GGA-PBE gives a neutral Nb monovacancy (VNb) in ordered Sr₀.₅Ba₀.₅NbO₃ in Fm3̄m, No. 225 (supercell size: 30 atoms) a DOS within ~0.4 eV of EF of 0.072 states/eV per atom.

PBE+D3(BJ) predicts that an As dopant on a S site (AsS) (site 2 of 3) in ordered ZrS₁.₅Se₀.₅ in P3m1, No. 156 (1 out of 12) (remark: doubtful) has a DOS within ~0.4 eV of EF of 0.331 states/eV per atom.

r²SCAN predicts that Ru4Co2Cu2Al7 in Cm has a DOS within ~0.4 eV of EF of 0.424 states/eV per atom, a spin polarization ratio near the Fermi energy of -21.83 % and a max. atomic spin moment ms of 2.221 μB.

DFT-LDA predicts that ordered Al₀.₂₅In₀.₇₅ in I4/mmm, No. 139 (remark: doubtful) has a DOS within ~0.4 eV of EF of 0.410 states/eV per atom.